Calculated properties

- Al2BP2As (I-4m2): PBEsol on HSE06 bands + SOC μ_h in the basal plane at 300 K 447.2 cm²/Vs, hole mobility along the c axis at 300 K 392.2 cm²/Vs, mean μ_p within the strained plane at T = 300 K 447.2 cm²/Vs, mobility of holes along the normal to the strained plane at T = 300 K 392.2 cm²/Vs
- FeSi-type AlPt, +1.2% [111] uniaxial strain: PBEsol frequency of the lowest Γ-point optical mode (negative values denote imaginary frequencies) 97.07 1/cm
- orthorhombic AlZr₂HfC₄ (Pmmm): HSE06 theoretical electronic band gap 0.00 eV
- tetragonal GaGe (P4/nmm), using the SnGe cell parameters: HSE12s (remark: doubtful) electronic DOS in a window of about ±0.2 eV centered on the Fermi energy 0.428 states/eV per atom, mean Fermi velocity ⟨v_F⟩ 10.72 10⁵ m/s
- SnSi7 (P3m1), -2.4% uniaxial strain along [1-100]: r2SCAN a 3.861 Å, c-axis lattice parameter 13.07 Å, D_calc 3.055 g cm⁻³, mean distance to the closest neighbouring atom 2.374 Å, shortest bond length from Si to its first coordination sphere 2.346 Å, maximum distance from Si to its first-shell neighbors 2.592 Å
- tetragonal CuIr (P4mm): HSE06 theoretical electronic band gap 0.00 eV
- tetragonal TcCsRb₂O₄ (I4̄): LDA effective mass of electrons 1.39 mₑ
- monoclinic ordered In₀.₂Al₀.₈Sb₀.₈P₀.₂ (Cm): r2SCAN frequency of the lowest Γ-point optical mode (negative values denote imaginary frequencies) 45.78 1/cm
- Ba3SrH6Br2 (Cm): r2SCAN D_calc 4.398 g cm⁻³, mean distance to the closest neighbouring atom 2.696 Å, a 16.89 Å, lattice constant b 4.387 Å, c-axis lattice parameter 7.590 Å, interaxial angle β in the conventional cell 116.7 degrees
- tetragonal Ru₃Ti₂Ta (P4/mmm): OFR2 electronic DOS in a window of about ±0.2 eV centered on the Fermi energy 0.604 states/eV per atom
- rhombohedral CaMnSe₂ (R3̄m): optPBE-vdW (remark: not the ground state) total magnetic moment per atom 1.25 μB per atom
- rhombohedral VCu₃S₃Te (R3m): r2SCAN mean atomic volume 20.8 Å³ per atom